We ran MS-PBEl on CsKAsF6 (P3m1) and found that its ΔH_f is -2.32 eV per atom. When CaGaSi (Pmmm, no. 47) is calculated with optPBE-vdW, the ΔH_f is -0.46 eV per atom. When LaIrAl5 (P4/mmm) is calculated with r2SCAN meta-GGA, the ΔH_f is -0.63 eV per atom. We ran PET-MAD-S 1.6 (machine-learned potential) on W3RuN4 (P-3m1) and found that its ΔH_f is -0.12 eV per atom. We ran r2SCAN+D3(BJ) on LaAuOSe (P4/nmm, no. 129) and found that its ΔH_f is -2.08 eV per atom. When Cu6InSn (P-6m2, no. 187) is calculated with MACE-MPA-0 (machine-learned potential), the ΔH_f is 0.01 eV per atom. We ran DFT-LDA on Pt4Te3SSe4 (Cm, no. 8) (remark: doubtful: it includes the strain energy of another functional's geometry) and found that its ΔH_f is -0.33 eV per atom. When Na3Ag3SbAs (R3m) is calculated with DFT (PBEsol), the ΔH_f is -0.24 eV per atom. When NaKSeS (P3m1, no. 156) is calculated with DFT (PBEsol), the ΔH_f is -0.80 eV per atom. We ran OFR2 on Ti5Ru (P4/mmm, no. 123) and found that its ΔH_f is -0.22 eV per atom. We ran WC on SrCdSn (P63mc) and found that its ΔH_f is -0.64 eV per atom. When MgCu2SnTe4 (P-42m, no. 111) is calculated with MS-PBEl, the ΔH_f is -0.31 eV per atom.